Computed values

Q: What does DFT-PBE give for Sc4IrCuAl2 (R-3m)?
A: The formation energy is -0.54 eV/atom.

Q: What does DFT-PBE give for AlLuO3 (P3m1)?
A: The formation energy is -3.12 eV/atom.

Task: estimate the revTPSS result for Ir2PtNi (Pmmm) (remark: doubtful: it includes the strain energy of another functional's geometry).
Answer: formation energy 0.09 eV/atom

Task: estimate the DFT-PBEsol result for PtCuGe2 (Pnnm).
Answer: formation energy -0.26 eV/atom

Task: estimate the DFT-PBE result for TaNiGe (Pnma).
Answer: formation energy -0.42 eV/atom

Q: What does DFT (r2SCAN) give for Na2TaNbO6 (R-3) (remark: doubtful: it includes the strain energy of another functional's geometry)?
A: The formation energy is -2.85 eV/atom.

Q: What does PET-OMat-S (machine-learned potential) give for Fe3AlH (Pm-3m)?
A: The formation energy is -0.18 eV/atom.

Task: estimate the DFT-PBEsol result for HfZrNb2O8 (Amm2).
Answer: formation energy -3.01 eV/atom

Q: What does DFT (r2SCAN) give for Pb3S2Se (P-3m1) (remark: doubtful: it includes the strain energy of another functional's geometry)?
A: The formation energy is -0.67 eV/atom.

Q: What does MACE-MPA-0 (machine-learned potential) give for TiFeSb (F-43m)?
A: The formation energy is -0.40 eV/atom.

Q: What does DFT-PBEsol give for WSe3 (P4/nmm)?
A: The formation energy is 0.23 eV/atom.

Task: estimate the MACE-MPA-0 (machine-learned potential) result for PbGeO2 (P4/nmm) (remark: doubtful: it includes the strain energy of another functional's geometry).
Answer: formation energy -1.14 eV/atom

Task: estimate the DFT-PBEsol result for AuNiSn2 (P-3m1).
Answer: formation energy -0.18 eV/atom

Q: What does PET-OMat-S (machine-learned potential) give for Pt3NiSi4 (P21/m)?
A: The formation energy is -0.61 eV/atom.

Q: What does DFT (r2SCAN) give for beta-NbRu?
A: The formation energy is -0.21 eV/atom.

Task: estimate the DFT-PBE result for MgCdCo2O4 (P3m1) (remark: not the ground state).
Answer: formation energy -1.21 eV/atom